{"formula": "In2MnFeO6", "sg": "P-6m2", "case": "under +3.38% shear between [0001] and [1-100]", "xc": "CHGNet 0.3.0 (machine-learned potential)", "elastic strain energy [meV atom⁻¹]": 2.584, "shear stress τ [GPa]": 1.993}